Computed values

1. Mg3Cd3S5Se (P3m1): PET-OMat-S (machine-learned potential) lowest zone-center optical phonon frequency (negative if imaginary) 26.69 cm⁻¹